The (11-20) surface of Al5P3As2 (R3m) (4.0 Å film) was studied in PBE, where its CBM depth below vacuum equals 3.73 eV.

Within PBE+D4, the (010) surface of Na2LiN3O6 (Imm2) (10.3 Å thick film) is found to have a CBM depth below vacuum of 2.79 eV.